{"formula": "bare TiN(100) vs. a-HfO₂, σ(OH) = 6.7 nm⁻²", "case": "initial uptake of tetrakis(dimethylamido)hafnium with no inhibitor, partial pressure of the precursor: 10 Pa", "xc": "transition-state theory on rev-vdW-DF2//r2SCAN+rVV10 (no better than guessing on published processes)", "remark": "this method missed its lab check on sticking probabilities; first steps on ideal surfaces, not a film's selectivity; one patch of a glass that a learned potential made; this approach missed its lab check on selectivity; uptake on TiN(100) may be too high", "log10 of the uptake rate on TiN(100) over that on HfO2 (150 °C)": 0.0, "log10 of the uptake rate on TiN(100) over that on HfO2 (250 °C)": 0.0, "log10 of the uptake rate on TiN(100) over that on HfO2 (350 °C)": 0.1}